First-principles data

PBEsol run on GeSb2Te4, sheet, +1% uniaxial strain along a shortest lattice vector (remark: doubtful) finished: E_vac − E_CBM = 4.77 eV
HSE06 run on ordered GeSe0.5Te0.5, nanosheet, +3% uniaxial strain along the shortest lattice vector, other dimensions fixed (remark: doubtful) finished: E_vac − E_CBM = 3.60 eV
PBEsol run on BiInSnTe4, nanosheet (remark: doubtful) finished: E_vac − E_CBM = 4.88 eV
r2SCAN run on MoS4Sn, nanosheet, under an in-plane biaxial strain of +1.6% finished: E_vac − E_CBM = 5.93 eV
WC run on MgSSeSn, nanosheet, under an in-plane biaxial strain of +1.5% (remark: doubtful) finished: E_vac − E_CBM = 4.45 eV
r2SCAN run on FTl, nanosheet finished: E_vac − E_CBM = 2.03 eV
HSE06@PBE run on BiSb3SeTe5, sheet, +4% uniaxial strain in its plane, at right angles to a shortest lattice vector, other dimensions held (remark: doubtful) finished: E_vac − E_CBM = 4.37 eV
HSE06 run on ZnI2, sheet finished: E_vac − E_CBM = 3.74 eV
r2SCAN run on Hf4Se3Te5, sheet finished: E_vac − E_CBM = 4.74 eV
HSE06@PBE run on InSbSiTe4, nanosheet (remark: doubtful) finished: E_vac − E_CBM = 4.19 eV
LDA run on BiGeSbTe4, nanosheet (remark: doubtful) finished: E_vac − E_CBM = 5.10 eV
HSE06@PBE run on Ga2SeS, sheet (remark: doubtful) finished: E_vac − E_CBM = 3.29 eV
HSEsol run on ordered WS1.5Te0.5, nanosheet (remark: doubtful) finished: E_vac − E_CBM = 4.06 eV
PBEsol run on MoSeTe, nanosheet (remark: doubtful) finished: E_vac − E_CBM = 3.44 eV
PBEsol run on ordered Hf0.75Ti0.25S2, nanosheet finished: E_vac − E_CBM = 5.58 eV
PBE0@PBE run on Pt3S2Te2Se2, sheet finished: E_vac − E_CBM = 3.97 eV
HSEsol run on HfS2Se2Sn, nanosheet finished: E_vac − E_CBM = 6.28 eV
LDA run on Sn2SeTe, sheet finished: E_vac − E_CBM = 3.70 eV
LDA run on S2Sn, nanosheet finished: E_vac − E_CBM = 5.41 eV
mTASK run on Bi4GeSe8Sn, nanosheet (remark: doubtful) finished: E_vac − E_CBM = 5.22 eV
revTPSS run on MoS3SeW, nanosheet, uniaxial strain of +2% in the sheet plane, transverse to the shortest primitive vector (remark: doubtful) finished: E_vac − E_CBM = 4.34 eV
PBEsol+D3 run on S3Sb2, nanosheet, +1.6% uniaxial strain along the shortest lattice vector, other dimensions fixed finished: E_vac − E_CBM = 4.38 eV
PBEsol run on GeSSe, sheet, on the lattice of SnSSe (remark: doubtful) finished: E_vac − E_CBM = 6.22 eV